First-principles data

Calculations on ReFeAs (P-62m) with AM05 yield a density of states within about 0.4 eV of the Fermi level of 0.824 states/eV per atom, a spin polarisation near the Fermi level of 2.72 % and a largest spin moment on one atom of 0.301 μB.